formula	space group	system	method	volume [A^3/atom]
tetragonal ordered Hf0.5Ti0.5Al	P4/mmm	-	optB88-vdW	17
hexagonal Ni2C	P-62m	-	MACE-MPA-0 (machine-learned potential)	9
InAlPSb	Pmm2	-	DFT (r2SCAN)	27
monoclinic Ca2N2S	C2/c	uniaxially strained by +0.8% along [010]	hybrid DFT (HSE06)	18